[r²SCAN] PtNi3GeSi3 [Pm], -3% uniaxial strain along [001]: volume = 12.9 Å³ per atom